Calculated properties

At the r2SCAN + spin-orbit coupling + Boltzmann transport with a constant mean free path level, AlNiY in P-62m (relaxed using the r2SCAN functional) (remark: the same calculation in r2SCAN missed its lab check; so anisotropic that a polycrystal's value can lie far from the mean) shows an apparent Hall density at T = 295 K based on the magnitude of the average RH of 13.3 ×10²² cm⁻³ and a μH/λ at 295 K (mean free path λ in nm) of 0.377 cm²/(V s). According to PBEsol + Boltzmann transport with a constant mean free path, LuMo6Se8 in R-3 (relaxed using the r2SCAN functional) (remark: the same calculation in r2SCAN missed its lab check; the mean Hall coefficient's sign depends on the scattering that is assumed; so anisotropic that a polycrystal's value can lie far from the mean) has an apparent Hall density at T = 295 K based on the magnitude of the average RH of 1.39 ×10²² cm⁻³ and a μH/λ at 295 K (mean free path λ in nm) of 0.892 cm²/(V s). At the HSE06 + Boltzmann transport with a constant mean free path level, Bi3In4Pb in I4/mcm (relaxed using the r2SCAN functional) (remark: the same calculation in r2SCAN missed its lab check; without dispersion, so weakly bound layers or chains may lie too far apart; so anisotropic that a polycrystal's value can lie far from the mean) shows an apparent Hall density at T = 295 K based on the magnitude of the average RH of 0.644 ×10²² cm⁻³ and a μH/λ at 295 K (mean free path λ in nm) of 4.12 cm²/(V s). According to HSE06 + Boltzmann transport with a constant mean free path, La7Ni16 in I-42m (r2SCAN structure) (remark: the same calculation in r2SCAN missed its lab check) has an apparent Hall density at T = 295 K based on the magnitude of the average RH of 0.582 ×10²² cm⁻³ and a μH/λ at 295 K (mean free path λ in nm) of 3.26 cm²/(V s). At the r2SCAN + Boltzmann transport with a constant mean free path level, TlCu4S3 in P4/mmm (r2SCAN structure) (remark: this method missed its lab check; so anisotropic that a polycrystal's value can lie far from the mean) shows an apparent Hall density at T = 295 K based on the magnitude of the average RH of 0.941 ×10²² cm⁻³ and a μH/λ at 295 K (mean free path λ in nm) of 2.34 cm²/(V s). According to LAK + Boltzmann transport with a constant mean free path, C2Lu2Re in Pnma (relaxed using the r2SCAN functional, b the shortest axis and c the longest) (remark: the same calculation in r2SCAN missed its lab check) has an apparent Hall density at T = 295 K based on the magnitude of the average RH of 1.65 ×10²² cm⁻³ and a μH/λ at 295 K (mean free path λ in nm) of 1.53 cm²/(V s). According to HSE06 + Boltzmann transport with a constant mean free path, GaPd2 in Pnma (relaxed using the r2SCAN functional, b the shortest axis and c the longest) (remark: the same calculation in r2SCAN missed its lab check) has an apparent Hall density at T = 295 K based on the magnitude of the average RH of 10.9 ×10²² cm⁻³ and a μH/λ at 295 K (mean free path λ in nm) of 0.437 cm²/(V s). At the r2SCAN + Boltzmann transport with a constant mean free path level, AuCa3 in Pnma (relaxed using the r2SCAN functional, c the shortest axis and b the longest) (remark: this method missed its lab check; the bands' parts of the mean Hall coefficient nearly cancel, so unequal scattering could change even its sign) shows an apparent Hall density at T = 295 K based on the magnitude of the average RH of 4.11 ×10²² cm⁻³ and a μH/λ at 295 K (mean free path λ in nm) of 0.699 cm²/(V s). According to r2SCAN + Boltzmann transport with a constant mean free path, Ni2ScAl in Fm-3m (r2SCAN structure) (remark: this method missed its lab check) has an apparent Hall density at T = 295 K based on the magnitude of the average RH of 4.84 ×10²² cm⁻³ and a μH/λ at 295 K (mean free path λ in nm) of 1.44 cm²/(V s). At the r2SCAN + spin-orbit coupling + Boltzmann transport with a constant mean free path level, TiP-type HfAs in P63/mmc (r2SCAN structure) (remark: the same calculation in r2SCAN missed its lab check) shows an apparent Hall density at T = 295 K based on the magnitude of the average RH of 0.403 ×10²² cm⁻³ and a μH/λ at 295 K (mean free path λ in nm) of 4.57 cm²/(V s). At the PBEsol + Boltzmann transport with a constant mean free path level, B2 HfRu in Pm-3m (relaxed using the r2SCAN functional) (remark: the same calculation in r2SCAN missed its lab check) shows an apparent Hall density at T = 295 K based on the magnitude of the average RH of 2.78 ×10²² cm⁻³ and a μH/λ at 295 K (mean free path λ in nm) of 1.04 cm²/(V s). According to LAK + Boltzmann transport with a constant mean free path, A15 AlNb3 (relaxed using the r2SCAN functional) (remark: the same calculation in r2SCAN missed its lab check; the lattice has imaginary phonons at 295 K in one or more functionals) has an apparent Hall density at T = 295 K based on the magnitude of the average RH of 4.88 ×10²² cm⁻³ and a μH/λ at 295 K (mean free path λ in nm) of 1.73 cm²/(V s).